Formula, Space group, System, Method, Result, lab value
PbOs2O6, Cmmm, -, r2SCAN, calculated density 9.36 g/cc; energy relative to competing phases 76 meV/atom; energy of cohesion 5.12 eV atom⁻¹, -
Ni₇Ti₂O₁₁, C2/m, -, r2SCAN, calculated density 5.80 g/cc; energy relative to competing phases 46 meV/atom; energy of cohesion 5.44 eV atom⁻¹, -
ScBeCH, R-3m, -, PBEsol, calculated density 3.11 g/cc; N(EF) 0.11 per eV per atom, -
SnSbSe₃, R3m, -, r2SCAN+rVV10, calculated density 6.01 g/cc; energy relative to competing phases 49 meV/atom; energy of cohesion 3.20 eV atom⁻¹; N(EF) 0.57 per eV per atom, -
SrCuSeF, P4/nmm, -, r2SCAN, calculated density 5.70 g/cc; energy relative to competing phases -14 meV/atom; energy of cohesion 4.53 eV atom⁻¹, -
Lu₂Ni₃Si₅, Ibam, -, r2SCAN, calculated density 7.71 g/cc; energy relative to competing phases -6 meV/atom; energy of cohesion 5.36 eV atom⁻¹; N(EF) 0.25 per eV per atom, -
Rb₂NaVI₆, C2/m, -, r2SCAN+rVV10, calculated density 4.24 g/cc; energy relative to competing phases 17 meV/atom; energy of cohesion 2.89 eV atom⁻¹, -
K₂Tl₂Al₃F₁₃, P2₁/m, -, r2SCAN+rVV10, calculated density 4.64 g/cc; energy of cohesion 4.85 eV atom⁻¹, -
Pt₂B, Fm3̄m, -, r2SCAN, calculated density 17.17 g/cc; energy relative to competing phases 55 meV/atom; energy of cohesion 6.08 eV atom⁻¹; N(EF) 0.24 per eV per atom, -
CaLuScO₄, Pmc2₁, -, r2SCAN, calculated density 6.16 g/cc; energy relative to competing phases 28 meV/atom; energy of cohesion 6.77 eV atom⁻¹, -
selenium disulfide, C2, ISPIN = 1, PBE, calculated density 2.36 g/cc; energy of cohesion 2.86 eV atom⁻¹, -
Cu2VO4, I41/amd, no spin, r2SCAN, calculated density 5.10 g/cc; energy of cohesion 4.98 eV atom⁻¹; N(EF) 0.604 per eV per atom, -
Nb₄O₅Cl₈, C2, -, r2SCAN+rVV10, calculated density 3.42 g/cc; energy relative to competing phases 7 meV/atom; energy of cohesion 5.22 eV atom⁻¹, -
La₇Pt₄As₆, R3̄m, -, r2SCAN, calculated density 8.26 g/cc; energy relative to competing phases 21 meV/atom; energy of cohesion 5.54 eV atom⁻¹; N(EF) 0.29 per eV per atom, -
ThPtAs, P63/mmc, -, PBE, calculated density 12.67 g/cc; energy relative to competing phases 1 meV/atom; energy of cohesion 6.12 eV atom⁻¹; N(EF) 0.82 per eV per atom, -
NbFeCo, Cmcm, -, r2SCAN, calculated density 8.51 g/cc; energy relative to competing phases 84 meV/atom; energy of cohesion 5.34 eV atom⁻¹; N(EF) 0.96 per eV per atom, -
PbIr₂Se₄, C2/m, -, r2SCAN+rVV10, calculated density 8.98 g/cc; energy of cohesion 4.51 eV atom⁻¹, -
NaBaFe₄As₄, Cmmm, -, r2SCAN, calculated density 5.50 g/cc; energy relative to competing phases -13 meV/atom; energy of cohesion 3.82 eV atom⁻¹; N(EF) 0.44 per eV per atom, -
Cs₂PtHg, P3̄m1, -, r2SCAN, calculated density 6.71 g/cc; energy relative to competing phases -15 meV/atom; energy of cohesion 2.13 eV atom⁻¹; N(EF) 0.35 per eV per atom, -
NaZnBi, P6₃/mmc, -, r2SCAN, calculated density 5.88 g/cc; energy relative to competing phases 24 meV/atom; N(EF) 0.013 per eV per atom, -
Cs₂InNbSe₄, I4̄2m, -, r2SCAN+rVV10, calculated density 4.66 g/cc; energy relative to competing phases 110 meV/atom; energy of cohesion 3.82 eV atom⁻¹, -
Hg2Sb2O7, Fd-3m, -, r2SCAN, calculated density 8.94 g/cc; energy relative to competing phases -58 meV/atom; energy of cohesion 3.53 eV atom⁻¹, -
LuRu₂CP, Cmcm, -, r2SCAN, calculated density 9.83 g/cc; energy relative to competing phases -1 meV/atom; energy of cohesion 6.32 eV atom⁻¹; N(EF) 0.30 per eV per atom, -
K₂ThBi₂, R3̄m, -, r2SCAN+rVV10, calculated density 6.03 g/cc; energy relative to competing phases 193 meV/atom; energy of cohesion 3.12 eV atom⁻¹, -
indium(I) bromide, Fm3̄m, -, r2SCAN, calculated density 4.44 g/cc; energy of cohesion 2.58 eV atom⁻¹, "InBr (orthorhombic, Cmcm): density 4.96 g/cm³"
ordered Hg₀.₅Zn₀.₅Te, I4̄2d, -, r2SCAN+rVV10, calculated density 6.94 g/cc; energy relative to competing phases 3 meV/atom; energy of cohesion 2.20 eV atom⁻¹, -
tin(II) chloride, P31m, -, optB86b-vdW, calculated density 4.06 g/cc, SnCl2 (phase not stated): density 3.95 g/cm³ (orthorhombic)
TmRe, Pm3̄m, -, r2SCAN, calculated density 15.05 g/cc; N(EF) 1.307 per eV per atom, -
CaPt4In2, I4/mcm, no spin, r2SCAN, calculated density 12.56 g/cc; energy of cohesion 4.90 eV atom⁻¹; N(EF) 0.38 per eV per atom, -
Ru₂SiAs, Pmn2₁, -, r2SCAN, calculated density 8.95 g/cc; energy of cohesion 5.49 eV atom⁻¹; N(EF) 0.313 per eV per atom, -
half-Heusler TiNiSi, -, ISPIN = 1, PBE, calculated density 5.15 g/cc; energy of cohesion 5.63 eV atom⁻¹, -
Ni3Ge(BO3)2(CO3)2, R-3, -, r2SCAN, calculated density 4.62 g/cc; energy relative to competing phases 3 meV/atom; energy of cohesion 5.72 eV atom⁻¹, -